We ran HSE06 on CdSiPAs [I2₁2₁2₁] (on the lattice of MgSiPAs) and found that its calculated E_g is 1.72 eV.

We ran r2SCAN+SOC on Nb₈Pd [I4/mmm] and found that its D(E) averaged from about 0.2 eV below to about 0.2 eV above E_F is 0.842 states/eV per atom.

When CdHg₄Zn₃S₈ [P3m1] is calculated with r2SCAN, the lowest ω_opt(Γ) (< 0 if imaginary) is 15.92 1/cm, the mean phonon thermal conductivity κ_ph at a temperature of 300 K is 0.850 W/(m K), the phonon thermal conductivity κ_ph in the plane normal to c at 300 K is 1.029 W/(m K), the κ_ph ∥ c at 300 K is 0.493 W/(m K) and the κ_l,avg (300 K, no isotope scattering) is 0.860 W/(m K).

We ran r2SCAN on MgMnPt₂ [Pmmm] (+1.5% uniaxial strain along [110]) and found that its atomic volume is 15.2 A^3/atom.

We ran PET-OMat-S (machine-learned potential) on Sc₂AgGa₃ [P3m1] and found that its second-order elastic constant C44 is 56.86 GPa, its Poisson's ratio (Voigt–Reuss–Hill average) is 0.244, its polycrystalline longitudinal sound velocity is 4.929 km/s, its transverse elastic wave velocity in the polycrystal is 2.868 km/s and its θ_D from the mean sound velocity is 356.5 K.

We ran HSE06 on InB3Sb2As2 [R3m] and found that its atomic volume is 19.1 A^3/atom.

We ran HSE06 on MgHg₄STe₄ [Imm2] (-1% uniaxial strain along [001]) and found that its calculated E_g^dir is 0.331 eV, its energy difference ΔE with respect to the unstrained lattice is 0.248 meV per atom and its uniaxial normal stress (compression negative) is -0.241 GPa.

When Ba₂PtI [P2₁/m] is calculated with WC (remark: doubtful: it includes the strain energy of another functional's geometry), the E_f is -1.16 eV atom⁻¹.

When Cs₃YNb₂O₈ [P3̄m1] is calculated with r2SCAN, the frequency of the highest optical mode at Γ in the computed cell is 878.0 1/cm.

When Li₃Ga [Fm3̄m] (-2.4% biaxial strain in the (110) plane) is calculated with MS2, the atomic volume is 15.1 A^3/atom.

We ran sX-LDA on Li₂PdH₆ [Fm3̄m] and found that its calculated E_g^dir is 4.069 eV.

When CaF2-type NiSi₂ is calculated with PET-OMAD-S (machine-learned potential), the bulk modulus B_0 is 156 GPa.